Calculated properties

## Be2CuGaTe4 (I-42m), point defect Pd_Cu, site fraction 1/4
DD-r²SCANH results
calculated widest gap near the Fermi level: 0.775 eV
calculated gap between filled and empty levels: 0.000 eV

## Tl3Cu3Ta2S8 (P1), point defect As_S (site 1 of 4), site fraction 1/16
DFT-HSE06 results
calculated widest gap near the Fermi level: 1.622 eV
calculated gap between filled and empty levels: 0.990 eV
net spin moment of the cell: 1 μB
largest spin moment on one atom: 0.304 μB

## Mg3Cd2ZnSe6 (P3m1), neutral Cd vacancy (site 2 of 2), 48-atom cell
DD-RSH-CAM results
calculated widest gap near the Fermi level: 1.831 eV
calculated gap between filled and empty levels: 0.360 eV
net spin moment of the cell: 2 μB
largest spin moment on one atom: 0.362 μB

## LiMnAsO5 (P-1)
DFT-HSE06 results
calculated widest gap near the Fermi level: 2.350 eV
calculated gap between filled and empty levels: 2.350 eV
largest spin moment on one atom: 2.827 μB